bare (001) surface of C54-TiSi2, surface Ti atom (bonded to 7 Si, and to O and C of the adsorbate; level with the adsorbate-free surface's top heavy atom) beside reacted Mo(CO)6 (split into C6MoO5 (on Si and Ti) and O (on Si and Ti)), adsorption density 0.64 nm⁻² / r2SCAN on r2SCAN+rVV10 geometries (remark: the thin slab distorts; the surface is metastable, as it has a lower form; other products may be lower) / ground-state q_Bader(Ti) 1.33 e / final-state partial charge on Ti from Bader analysis, including the charge of the core hole 0.93 e
hydroxylated anatase TiO2(001), with 4.7 terminal OH per nm², surface Ti atom (bonded to 5 O, and to N of the adsorbate; 1.6 Å below the adsorbate-free surface's top heavy atom) beside intact adsorbed benzotriazole, coverage 0.78 per nm² / r2SCAN on r2SCAN+rVV10 geometries (remark: the real surface's full reconstruction is left out) / ground-state q_Bader(Ti) 2.32 e / final-state partial charge on Ti from Bader analysis, including the charge of the core hole 2.11 e
one Ti interstitial in carbon-doped oxide (SiCOH) with one in four bridges being CH2, charge state 0, averaged over cells / r2SCAN meta-GGA (remark: the glass is a bond-switching model; charge or spin leaves the guest in some cells) / Bader charge of titanium (Ti) at the saddle point of the diffusion hop 1.51 e / total magnetization at the diffusion saddle point 2 μ_B / nearest-neighbor distance of Ti at the transition state of migration 1.78 angstrom / strain energy of the glass at the transition state of migration 7.01 eV
bare Ti(0001) slab, surface Ti atom (bonded to 12 Ti, and to W of the adsorbate; 0.6 Å below the adsorbate-free surface's top heavy atom) beside the adsorbed product of the step WCl5 → WCl4* + Cl*, adsorption density 0.84 nm⁻² / r2SCAN on r2SCAN+rVV10 geometries (remark: the product may have lower forms) / ground-state q_Bader(Ti) 0.22 e / final-state partial charge on Ti from Bader analysis, including the charge of the core hole -0.50 e
clean Ge(100)-p(2×2) with buckled dimers, Ti atom (bonded to 4 N, and to Ge of the surface) of intact adsorbed Ti(NMe2)4, adsorption density 0.78 nm⁻² / r2SCAN on r2SCAN+rVV10 geometries (remark: less sure, as electrons probably drifted into a level that the hole pulls down) / final-state partial charge on Ti from Bader analysis, including the charge of the core hole 1.59 e / Bader electrons gained by the adsorbate upon core-hole creation (overestimates the charge transfer) 0.76
AlN, (Ti(Al)–Sc(Al)) defect complex, charge +1, atom: Ti with 4 N at 1.90 to 1.94 Å, part of the defect / r2SCAN meta-GGA / Ti Bader charge q (ground state) 1.99 e